Calculated properties

LAK on r2SCAN geometries run on amorphous InGaZnO4 (a-InGaZnO4), O atom (bonded to 1 In, 1 Ga and 3 Zn; 3.19 Å from the defect) at an O vacancy holding one H (charge +1; as H on metal; the missing O was bonded to 1 Ga and 3 Zn; nearest metals Zn at 1.8 Å, Zn at 1.9 Å, Zn at 2.6 Å, Ga at 3.0 Å and In at 3.4 Å) (remark: such values missed their lab check; a learned potential made the glass) finished: ¹⁷O quadrupole coupling constant (C_Q) = -2.67 MHz